## clean (0001) surface of ruthenium, surface Ru atom (bonded to 9 Ru, and to Ru of the adsorbate; level with the adsorbate-free surface's top heavy atom) beside intact adsorbed RuCp2, surface coverage 0.99 nm⁻²
r2SCAN on r2SCAN+rVV10 geometries results
remark: partly dissociated, with a bond stretched by over 18%; at best metastable, as a reacted form is lower
net Bader charge of the ruthenium atom in the ground state: 0.01 e
q$_{Bader}$(Ru) with the core hole (hole charge included): -0.27 e

## bare RuAl (110) substrate, surface Ru atom (bonded to 6 Al and 4 Ru, and to Cl and Al of the adsorbate; 0.1 Å above the adsorbate-free surface's top heavy atom) beside reacted AlMeCl2 (split into CH3AlCl (on Ru) and Cl (on Al and Ru)), surface coverage 1.00 nm⁻²
r2SCAN on r2SCAN+rVV10 geometries results
remark: other products may be lower
net Bader charge of the ruthenium atom in the ground state: -1.69 e
q$_{Bader}$(Ru) with the core hole (hole charge included): -1.50 e